First-principles data

With DFT (PBEsol), we obtain for Ba15Sn8MoTe24 [P1] a largest site-resolved magnetic moment of 2.06 Bohr magnetons, a μ<sub>0M</sub> of 0.02 T, a spin polarization ratio at the Fermi energy (absolute value) of 52 % and a magnetic energy difference ΔE = E<sub>other</sub> − E<sub>FM</sub> (lowest-energy other order) of 6 meV per magnetic atom.
Calculations on MoRu<sub>4</sub>Ga<sub>3</sub> [I4/mmm] with DFT (r2SCAN) yield a shear modulus of 107 GPa and a Young's modulus E of 280 GPa.
Calculations on the (110) face of AgCu<sub>2</sub>GeTe<sub>4</sub> [I-42m] with r2SCAN+rVV10 yield a specific surface energy of 0.5 J m⁻².
Calculations on Sc<sub>2</sub>InSe [P6<sub>3</sub>/mmc] with r2SCAN+rVV10 yield a proportion of the equilibrium crystal habit covered by {0001} faces of 3.4 %.
With r2SCAN+U, we obtain for Cu<sub>32</sub>Hg<sub>15</sub>SnO<sub>64</sub> [I-4] (remark: the magnetic order is undecided) a net spin moment of 0.0 μB/atom.
Calculations on AgScSe<sub>2</sub> [P-3m1] (temperature: 300) with Boltzmann equation in PET-MAD, on a structure that the potential relaxed and DFT didn't yield a directionally averaged lattice contribution to the thermal conductivity at 300 K (MLFF + BTE) of 1.11 W/m·K, a BTE-calculated κ<sub>latt</sub> in the direction of easiest heat flow at 300 K (ML interatomic potential) of 1.32 W/m·K, a lattice thermal conductivity along the least conductive direction at 300 K (BTE, machine-learned potential) of 0.67 W/m·K, an anisotropy factor κ<sub>lat</sub>(max)/κ<sub>lat</sub>(min) at T = 300 K from the BTE with MLIP force constants of 1.96, a mean phonon thermal conductivity κ<sub>ph</sub> at 300 K for isotopically pure material (Boltzmann transport, machine-learned force field) of 1.11 W/m·K and an avg. phonon linewidth/frequency (300 K, BTE, ML potential) of 7.55 %.
With DFT (r2SCAN), we obtain for the (012) face of Ca<sub>3</sub>Pd<sub>6</sub>Bi<sub>5</sub> [Immm] a vacuum work function of 3.9 eV.
Calculations on wurtzite GaN [P63mc] with DFT (r2SCAN) yield an incompressibility of 197 GPa. Measurements on GaN (P63mc) find a bulk modulus of 188 GPa (hexagonal).
With r2SCAN+rVV10, we obtain for Cd<sub>3</sub>BeS<sub>4</sub> [I-42m] an E<sub>form</sub> of -0.9 eV per atom.
With hybrid DFT (HSE06), we obtain for Bi<sub>2</sub>GaO<sub>5</sub> [C2/c] a crystal density of 7.59 g/cc and a signed distance to the hull of all other phases (positive above) of 100 meV/atom.
Calculations on Mg24Zn7MnTe32 [P-43m] with r2SCAN+rVV10 (remark: the magnetic order is undecided) yield a net spin moment of 0.1 μB/atom.
Calculations on the (0001) face of Nb<sub>2</sub>Fe<sub>3</sub>Al [P6<sub>3</sub>/mmc] with RPBE yield a hydrogen adsorption energy calculated with the RPBE functional of -0.695 eV.